{"formula": "PtCo2FeN", "sg": "P4/mmm, no. 123", "case": "under an applied pressure of 6 GPa", "xc": "DFT (LDA)", "mean density of states in a window of roughly ±0.2 eV centred on EF [states/eV per atom]": 0.967, "spin polarization near the Fermi level [%]": -45.35, "maximum local spin moment [μ_B]": 2.399}